Computed values

Y10In3Sn3 (P-62m, no. 189) by r2SCAN -> electrons per atom (filled shells, Sn 5s) 1.3, band centre from the Fermi level (filled shells, Sn 5s) -7.44 eV, electrons per atom (filled shells, Sn 5p) 3.2, band centre from the Fermi level (filled shells, Sn 5p) -2.01 eV
Y3CuS2 (Immm, no. 71) by r2SCAN -> electrons per atom (filled shells, Y 4d) 2.2, band centre from the Fermi level (filled shells, Y 4d) -2.60 eV, electrons per atom (filled shells, Cu 3d) 9.7, band centre from the Fermi level (filled shells, Cu 3d) -3.16 eV, electrons per atom (filled shells, S 3p) 4.6, band centre from the Fermi level (filled shells, S 3p) -4.81 eV
LaMnB4 (Pbam, no. 55) by r2SCAN -> electrons per atom (filled shells, La 5d) 2.1, band centre from the Fermi level (filled shells, La 5d) -3.85 eV, electrons per atom (filled shells, La 4f) 0.2, band centre from the Fermi level (filled shells, La 4f) -2.39 eV, electrons per atom (filled shells, Mn 3d) 5.6, band centre from the Fermi level (filled shells, Mn 3d) -2.59 eV
SnAsSe4 (C2/m, no. 12) by r2SCAN+rVV10 -> electrons per atom (filled shells, Sn 5s) 1.3, band centre from the Fermi level (filled shells, Sn 5s) -7.86 eV, electrons per atom (filled shells, Sn 5p) 2.1, electrons per atom (filled shells, As 4s) 1.8, band centre from the Fermi level (filled shells, As 4s) -10.75 eV, electrons per atom (filled shells, As 4p) 2.8
Ir3Ga2B (Pmm2, no. 25) by r2SCAN -> electrons per atom (filled shells, Ir 5d) 8.0, band centre from the Fermi level (filled shells, Ir 5d) -3.30 eV, electrons per atom (filled shells, Ga 4s) 1.0, band centre from the Fermi level (filled shells, Ga 4s) -7.89 eV, electrons per atom (filled shells, Ga 4p) 2.1, band centre from the Fermi level (filled shells, Ga 4p) -4.82 eV
Ti5WAl4 (P4/mmm, no. 123) by r2SCAN -> electrons per atom (filled shells, Ti 3d) 3.0, band centre from the Fermi level (filled shells, Ti 3d) -1.68 eV, electrons per atom (filled shells, W 5d) 5.1, band centre from the Fermi level (filled shells, W 5d) -1.85 eV, electrons per atom (filled shells, Al 3p) 2.4, band centre from the Fermi level (filled shells, Al 3p) -3.06 eV
Li3CaVN3 (R-3, no. 148) by r2SCAN -> electrons per atom (filled shells, V 3d) 3.4, band centre from the valence band top (filled shells, V 3d) -1.96 eV, electrons per atom (filled shells, N 2p) 4.5, band centre from the valence band top (filled shells, N 2p) -1.82 eV
geikielite (MgTiO3) (R-3) by r2SCAN -> electrons per atom (filled shells, Ti 3d) 2.0, band centre from the valence band top (filled shells, Ti 3d) -2.64 eV, electrons per atom (filled shells, O 2p) 5.1, band centre from the valence band top (filled shells, O 2p) -1.85 eV